KScSe₂ [R-3m]; r2SCAN+rVV10; static permittivity behind the polarons 13.1
Zr4PtCu [I422]; linear response in PBEsol; electron-phonon coupling λ 0.60
LuNbCo₂Ge₄ [Immm]; DFT-r2SCAN; net moment 0.00 μB per atom
P2O3S2 [Pnn2]; r2SCAN+rVV10; density 2.24 g/cm³; energy above competing phases 8 meV/atom; cohesive energy 4.49 eV/atom
Rb2Sr(TeO3)2 [R-3]; DFT-r2SCAN; energy of formation -1.82 eV per atom
CuTl2 [Fm-3m], no spin; DFT-r2SCAN; energy of formation 0.20 eV per atom
Ti₂Tc [I4/mmm]; phonons alone in r2SCAN, at 300 K; mean free path of electrons at 300 K in r2SCAN 2.1 nm
CsBrCl₄ [I4/mcm]; DFT-HSE06; theoretical least direct gap 3.46 eV